Computed values

Y3WB7 (space group Cmcm), r2SCAN structure, axes a < c < b
functional: HSE06 + Boltzmann transport with a constant mean free path
remark: not checked against measurements
orbital magnetoresistance with the field perpendicular to the current (three-axis average, field × mean free path = 100 T nm): 8.0 %
orbital magnetoresistance with the field perpendicular to the current (three-axis average, field × mean free path = 1000 T nm): 220 %
orbital magnetoresistance with field parallel to current (average of three axes, B times mean free path = 100 T nm): 3.9 %
orbital magnetoresistance with field parallel to current (average of three axes, B times mean free path = 1000 T nm): 43 %

Na3AgIn2 (space group Fd-3m), r2SCAN structure
functional: r2SCAN + spin-orbit coupling + Boltzmann transport with a constant mean free path
remark: the same calculation in r2SCAN missed its lab check; may not be converged
Hall carrier concentration n$_H$ at 295 K (from the magnitude of the mean R$_H$): 0.718 ×10²² cm⁻³
Hall mobility per nm of mean free path at 295 K: 2.53 cm2/V·s

BaNb4O6 (space group P4/mmm), r2SCAN structure
functional: r2SCAN + spin-orbit coupling
a-axis ρ₀λ figure of merit in the constant-mean-free-path approximation: 23.5 ×10⁻¹⁶ Ω m²
(ρ₀λ)_c, constant mean free path: 26.9 ×10⁻¹⁶ Ω m²
resistivity × mean free path (constant MFP, based on direction-averaged conductivity): 24.6 ×10⁻¹⁶ Ω m²

beta-Si3N4 (space group P63/m), interstitial N, net spin 0 μB at charge +1 and 1 μB at charge 0
functional: HISS
remark: this method missed its lab check
(+1/0) level relative to the valence band maximum: 1.56 eV
(+1/0) level's depth below the conduction band minimum: 5.06 eV

an isolated pair of neutral Rb and Sb atoms, lowest electronic state found, relative to the separate atoms
functional: scalar-relativistic Hartree-Fock
remark: not checked against measurements
interaction energy ΔE$_{int}$ at 0.7 Å: 967.6 eV
interaction energy ΔE$_{int}$ at 0.8 Å: 589.3 eV
interaction energy ΔE$_{int}$ at 0.9 Å: 368.6 eV
interaction energy ΔE$_{int}$ at 1 Å: 240.7 eV
interaction energy ΔE$_{int}$ at 1.1 Å: 163.0 eV
interaction energy ΔE$_{int}$ at 1.2 Å: 113.1 eV

BCl$_3$ adsorbed at the hydroxylated (111) facet of bixbyite-structured In$_2$O$_3$ bearing 3.4 bridging OH groups per nm², undissociated, 0.56 molecules/nm²
functional: r2SCAN+rVV10
d$_{min}$(Cl_ads-In_surf): 2.76 Å
d$_{min}$(B_ads-O_surf): 1.41 Å
shortest O-H···Cl hydrogen bond length, from surface H to acceptor Cl: 2.44 Å
largest B-Cl bond length change upon adsorption: 0.201 Å

bare ruthenium (0001) substrate, loss peak (mostly the antisymmetric deformation of CH3 bonded to Ru and Si) in the infrared difference spectrum (after less before, reacting groups only, field normal to the surface, 20 cm-1 line width) of the step Cl* + SiMe3* → SiMe3Cl (earlier: SiMe3Cl dissociates at its bond to Cl), 1.0 nm² surface cell
functional: r2SCAN+rVV10
remark: such values missed their lab check in r2SCAN+rVV10; the product may have lower forms
harmonic frequency: 1314 1/cm

non-crystalline Al$_2$O$_3$ with 7.2 surface OH groups per square nanometer, reaction O-[C3H9Si]* + MoO2Cl2 → O-MoO2Cl* + [C3H9Si]Cl at a full inhibitor layer of chlorotrimethylsilane (bound by SiMe3Cl + H* → SiC3H9* + HCl; 2.7 per nm²), less one molecule per cell,, surface cell area 1.11 nm²
functional: ωB97M-V//r2SCAN+rVV10
remark: not checked against measurements; one patch of a glass that a learned potential made; the slab has a lower form
TS energy relative to separated reactants: 0.20 eV
energy barrier with respect to the adsorbed state: 1.38 eV
energy change of reaction from isolated reactants to adsorbed products: -0.69 eV
E(separated products) − E(separated reactants): -0.16 eV

adsorbate-free Cu(111) surface, ordered monolayer of the alkyne C20H38 (R-C≡CH → RCC* + ½ H2, R = octadecyl), coverage 4.55 molecules nm⁻², 1 per surface cell
functional: r2SCAN+rVV10 on rev-vdW-DF2 geometries
remark: this kind of calculation missed its lab check; such changes were mostly too negative
work function difference (coated minus uncoated): -1.96 eV

tetragonal PbTiO$_3$, 180° DW, (110) wall plane, V_Pb at the wall, coherently strained on SrTiO$_3$, defect in the -2 charge state at (0, 0, 0) of the non-polar reference cell, areal defect density on the wall 1/91 Å⁻²
functional: HSE06 on r2SCAN+rVV10 geometries
remark: not checked against measurements; uncorrected for its images' field, which can attract the wall
domain-wall binding energy of the defect (positive = bound): 0.117 eV
absolute domain-to-domain energy difference of the defect: 0.001 eV

substitutional nitrogen impurity (N_O) in amorphous In-Ga-Zn-O of composition In:Ga:Zn = 2:2:1, O site with d(O–Ga) = 1.86 Å and d(O–In) = 2.09, 2.23 Å in the defect-free cell
functional: DD-PBE0
remark: a learned potential made the glass; not checked against measurements, and a related check on crystals missed; a single hole may be bound too weakly; one site in one model
(0/−1) level's depth below the conduction band minimum: 1.14 eV
(0/−1) level relative to the valence band maximum: 2.57 eV

P42/nmc-phase ZrO$_2$ with 3.12% O-site vacancies left uncompensated, in-plane lattice fixed to that of the (111)-oriented polar phase under -2% biaxial strain, own lowest-energy orientation, Zr$_{32}$O$_{62}$ supercell
functional: GGA-PBEsol
remark: the same calculation in r2SCAN+rVV10 missed its lab check
average low-frequency dielectric constant at constant strain: 37.9
static relative permittivity perpendicular to the film plane, strain held fixed, 4-fold axis inclined about 55° to the normal: 38.9
minimum principal static dielectric constant (clamped, constant strain): 19.3
middle principal static relative permittivity at fixed strain: 42.6
ε$_{max}$^S (static, largest principal value): 51.8

P at the coincidence interface of Rh(111) with N-terminated WC-type TaN(0001), one solute atom per 1.00 nm², matched at 16:13 surface cells, rotated by 13.9°, TaN strained by 1.5% and 1.5%
functional: RPBE
remark: the same calculation in r2SCAN missed its lab check; an idealized interface, with no sites tried inside the TaN; the fracture surfaces are metastable
Rice-Wang strengthening energy per solute atom (positive = strengthening, negative = embrittling), solute remaining on the Rh surface: -0.71 eV

reaction Ni(iPr-amd)* + H* → Ni* + HiPr-amd* on Ni/Si-terminated NiSi(111), HiPr-amd: N,N'-diisopropylacetamidine, iPr-amd: N,N'-diisopropylacetamidinate
functional: optB88-vdW//rev-vdW-DF2
remark: the same calculation in rev-vdW-DF2 missed its lab check; no saddle was found on the path
maximum energy along the proposed reaction path, relative to the separately adsorbed reactants: 1.95 eV

surface reaction CH$_3$OH(ads) + O(ads) → CH$_3$O(ads) + OH(ads) on W(110)
functional: r2SCAN+rVV10//rev-vdW-DF2
remark: not checked against measurements
ΔE$_{rxn}$ (species adsorbed separately): -0.26 eV

R-stacked bilayer MoS$_2$ sliding from the AbA BcB to the AbA CaC configuration, biaxial strain of -1%, stacking sequence read from the bottom up, capital letters denote anions
functional: rev-vdW-DF2
remark: not checked against measurements
lattice constant (fixed at the monolayer value under this strain): 3.132 Å
change in electrostatic potential difference across the slab (vacuum above minus vacuum below): 118.5 mV
magnitude of ΔP_2D/2 on switching (out-of-plane dipole per unit area): 0.525 pC/m
single-layer 2D elastic constant C$_{11}$: 148.4 N/m
single-layer 2D elastic constant C$_{12}$: 34.1 N/m

otherwise H-covered Si(111), reaction Si2H6(g) → SiH3* + SiH3* (dissociative adsorption) at two neighbouring top atoms (bare Si and bare Si), 1.15 nm² cell
functional: r2SCAN+rVV10
Si-Si distance at the transition state (a bond that the reaction forms, shorter of two): 2.48 Å
Si-Si distance at the transition state (a bond that the reaction forms, longer of two): 3.69 Å
transition-state interatomic distance of the Si–Si bond broken in the reaction: 2.47 Å
minimum possible magnitude of the imaginary frequency at the saddle point: 154 1/cm

ZrO$_2$:Ti (Pca2₁, Ti on 12.5% of cation sites), (001)-oriented film, ε = +2% (biaxial), one Zr$_{28}$Ti$_4$O$_{64}$ special quasirandom structure, monodomain, x1 along the long cell axis, x3 along P referenced to fluorite
functional: LDA
remark: not checked against measurements
33 component of the piezoelectric stress tensor e: -2.69 C m⁻²
31 component of the piezoelectric stress tensor e: -3.62 C m⁻²
32 component of the piezoelectric stress tensor e: -2.73 C m⁻²
15 component of the piezoelectric stress tensor e: -0.52 C m⁻²
24 component of the piezoelectric stress tensor e: 0.69 C m⁻²

4H-SiC (P63mc) with B on 2.08% of the Si sites (1.0×10²¹ cm⁻³), periodic array of neutral dopants, site beside 4 C (hexagonal), at the undoped r2SCAN lattice, site symmetry 3m, no spin-orbit coupling
functional: TASK on r2SCAN geometries
remark: not checked against measurements; another form is close in energy, and other methods may prefer it
carrier group velocity at the Fermi surface divided by that of the pristine host band, corrected for the array's zone folding: 0.99
Fermi-surface spectral weight of the unfolded band: 92 %
fraction of the band's weight on boron at the Fermi surface: 1.4 %
wavefunction weight of the undoped band on the replaced atom at k$_F$: 0.5 %

scission of surface-bound CH$_3$C into surface-bound CH$_3$ and a carbon adatom on Mo(321)
functional: harmonic transition-state theory on r2SCAN+rVV10//rev-vdW-DF2
remark: the same calculation in rev-vdW-DF2 missed its lab check on barriers
log10 k$_{fwd}$ (s⁻¹) at 200 °C: 1.5
log10 k$_{fwd}$ (s⁻¹) at 300 °C: 3.7
log10 k$_{fwd}$ (s⁻¹) at 400 °C: 5.2
base-10 logarithm of the per-site reverse rate constant in s⁻¹ at 300 °C and unit coverages: -0.6

gas-phase dissociative ionization e⁻ + BCl2(NMe3) → BCl(NMe3) + Cl⁺ + 2 e⁻
functional: r2SCAN-D4//ωB97X-D3(BJ)
remark: not checked against measurements
E$_{th}$ (thermochemical, 0 K): 17.71 eV

a-In–Ga–Zn–O with cation ratio In:Ga:Zn = 5:1:3, O atom (bonded to 3 In; to 3 In and 1 Zn without the defect; 1.94 Å from the defect) at an O vacancy (charge +2; the missing O was bonded to 3 In and 1 Zn; nearest metals Zn at 2.1 Å, In at 2.5 Å, In at 2.8 Å, In at 2.9 Å and Zn at 3.2 Å)
functional: LAK on r2SCAN geometries
remark: such values missed their lab check; a learned potential made the glass; includes a lasting rearrangement of the glass
¹⁷O NMR quadrupolar coupling parameter C_Q: 5.23 MHz

In$_2$Se$_3$ monolayer (α-In$_2$Se$_3$ type), at -2% biaxial strain, in a form with sixfold metals and the middle anion moved along a lattice vector, on the polar form's lattice
functional: GGA-PBEsol
remark: not checked against measurements
ΔE relative to the polar phase: -51.16 meV per 5-atom cell

monoclinic hafnium dioxide, Rh-on-Hf substitution
functional: r²SCAN
remark: the spin is unsure
no. of unpaired electrons for defect charge +2: 3
no. of unpaired electrons for defect charge +1: 2
no. of unpaired electrons for defect charge 0: 1
no. of unpaired electrons for defect charge -1: 0.0
no. of unpaired electrons for defect charge -3: 0.0
local magnetic moment on the Rh atom in charge state +2, within its PAW sphere: 1.36 Bohr magnetons

clean CoSi$_2$(111) surface with Si–Co–Si trilayer termination, N atom (bonded to 2 C and Zr) of intact adsorbed Zr(NEtMe)4, coverage = 0.91/nm2
functional: RPBE ΔSCF on r2SCAN+rVV10 geometries
remark: its lab check passed, but had no case like this; the hole is probably overscreened in this small cell
N 1s core-level binding energy relative to E$_F$ (calibrated against one experimental peak): 397.97 eV

beta-gallia, defect pair of a N-on-O substitution and a Li-on-Ga substitution, global-minimum configuration found for each charge state
functional: HSE
remark: the supercell may bias an open shell's anisotropy; not checked against measurements
linear strain dependence of the formation energy under in-plane biaxial tension on (001), defect charge +2, Fermi level pinned at the valence band edge: -145 meV/%
strain derivative of the defect formation energy under uniaxial tension along [100], charge state +2, Fermi level at the VBM: -63 meV/%

cubic yttrium(III) oxide, defect pair of H in an interstitial position and a N-on-O substitution, global-minimum configuration found for each charge state
functional: HSE
remark: the pair may not be bound; not checked against measurements
CTL (0/-2) referenced to the valence band edge, cell volume changed hydrostatically by -1.5%: 4.570 eV
CTL (0/-2) referenced to the valence band edge, cell volume changed hydrostatically by +1.5%: 4.503 eV
E$_v$-referenced 0/-2 charge-state transition energy at -2% biaxial strain in the (001) plane, most favourable orientation: 4.579 eV
E$_v$-referenced 0/-2 charge-state transition energy at +2% biaxial strain in the (001) plane, most favourable orientation: 4.457 eV
defect level E(0/-2) − E$_v$ in the most stable orientation, uniaxially stressed along [110] to -1% strain: 4.541 eV
defect level E(0/-2) − E$_v$ in the most stable orientation, uniaxially stressed along [110] to +1% strain: 4.524 eV

Ga-Zn-O in the amorphous phase (Ga:Zn at. ratio 5:1), Ga atom (neighbours O at 1.83, 1.85, 1.88 and 2.03 Å; nearest metal Ga at 3.01 Å; 2.77 Å from the defect) at an O vacancy (charge +2; the missing O was bonded to 3 Ga and 1 Zn; nearest metals Ga at 2.1 Å, Ga at 2.3 Å, Ga at 2.8 Å, Zn at 2.9 Å and Ga at 3.1 Å)
functional: r2SCAN ΔSCF
remark: not checked against measurements; a learned potential made the glass; includes a lasting rearrangement of the glass; without the cell's charged background, about 0.2 eV higher per unit of positive charge
E$_B$(Ga 2p) − ⟨E$_B$(Ga 2p, defect-free film)⟩: 0.89 eV

neutral Tc atom interacting with a second neutral Tc atom in vacuum, zero of energy at infinitely separated atoms, lowest electronic state obtained
functional: scalar-relativistic MP2
remark: not checked against measurements
interaction energy ΔE$_{int}$ at 0.45 Å: 3683.4 eV
interaction energy ΔE$_{int}$ at 0.5 Å: 2669.0 eV
interaction energy ΔE$_{int}$ at 0.6 Å: 1513.4 eV
interaction energy ΔE$_{int}$ at 0.7 Å: 897.0 eV
interaction energy ΔE$_{int}$ at 0.8 Å: 525.1 eV
interaction energy ΔE$_{int}$ at 0.9 Å: 304.1 eV

SiGe (F-43m) with Bi on 1.56% of the Si sites (3.7×10²⁰ cm⁻³), ordered alloy, periodic array of neutral dopants, at the undoped r2SCAN lattice, no spin-orbit coupling
functional: LAK on r2SCAN geometries
remark: not checked against measurements
number of delocalised electrons contributed per dopant: 1

the Si adatom on Si-terminated B20 RhSi(110), ideal cut, lowest-energy termination
functional: r2SCAN + transition-state theory with r2SCAN vibrations
remark: this method missed its lab check on pure metals' adatoms
lg D$_{defect}$ (D in cm²/s, 300 °C, ⊥ [001]): -9.5
log10 of the surface diffusion coefficient for mass transport times layer thickness, δD_s in cm³/s, at 100 °C across [001] for the stoichiometric crystal: -31.3
log10 of the surface diffusion coefficient for mass transport times layer thickness, δD_s in cm³/s, at 300 °C across [001] for the stoichiometric crystal: -23.6
log10 of the surface diffusion coefficient for mass transport times layer thickness, δD_s in cm³/s, at 400 °C across [001] for the stoichiometric crystal: -21.4

the reaction CCHCHC(C)CHC* → CCHCHCCHC* + C* on Rh(111)
functional: rev-vdW-DF2
remark: not checked against measurements
ΔE$_{rxn}$ (species adsorbed separately): 0.17 eV